MN15 run on ordered In0.5Ga0.5S0.5Se0.5 in Cm finished: computed VBM–CBM gap = 3.47 eV
r²SCAN run on ordered Zr0.5Ti0.5B2 in P6/mmm finished: lattice constant a = 3.095 Å, unit-cell edge length c = 6.791 Å, density = 5.373 g/cc, mean NN distance = 2.014 Å
r²SCAN run on Sn2AuI7 in P-1 (remark: doubtful) finished: harmonic mean of the directional hole effective masses = 0.683 m_0
evGW@r2SCAN run on Sc2YAl2N5 in R3m finished: computed min. direct gap = 2.396 eV
GGA-PBEsol run on ZrAuGa in F-43m finished: elastic stiffness constant C44 = 66.39 GPa, Poisson's ratio from the Hill-averaged bulk and shear moduli = 0.323, isotropic aggregate V_P = 4.515 km s⁻¹, isotropic aggregate V_S = 2.311 km s⁻¹, Θ_D (elastic) = 283.7 K
HSE run on trigonal silver dicyanamide in P3121, sheared by +4.5% between the [0001] and [11-20] axes finished: computed VBM–CBM gap = 4.43 eV
GGA-PBEsol run on Mg6Bi2N in Fm-3m finished: bulk modulus B = 52 GPa
GGA-PBEsol run on Fe5Al4Si in P4/mmm finished: cell volume per atom = 11.2 Å^3/atom
HSE run on SrRuTeO6 in P312 finished: lattice constant a = 5.219 Å, unit-cell edge length c = 5.382 Å, density = 5.394 g/cc, mean NN distance = 2.005 Å, distance from ruthenium to the closest atom in its first coordination shell = 1.985 Å, longest Ru–neighbour distance in the first coordination sphere = 1.985 Å
PBEsol+SOC run on AlSc4Zr in P4/mmm finished: computed VBM–CBM gap = 0.00 eV
GGA-PBEsol run on MnPd2Pb in Fm-3m, +2.4% equibiaxial strain in (001) finished: DOS within ~0.2 eV of E_F = 0.524 states/eV per atom, average electron speed at the Fermi level = 5.813 10⁵ m/s, spin polarisation near the Fermi level = -12.68 %, largest local magnetic moment (spin contribution) = 4.030 Bohr magnetons, average in-plane stress (σ_xx + σ_yy)/2 (tensile > 0) = 0.857 GPa
PET-OMAD-S (machine-learned potential) run on HfMoB2 in Amm2 finished: ΔE_f = -0.76 eV/atom